DFT results

When 2H-silicon carbide ((10-10) plane strained biaxially by +0.75%) is calculated with GW (G0W0 from PBEsol), the calculated smallest direct gap is 4.950 eV. Measurements on unstrained SiC (cubic, F-43m) find a smallest direct gap of 6.0 eV (300 K).